DFT results

* Cu2InScO4 (space group P2/m): r2SCAN formation energy from the elements -1.97 eV per atom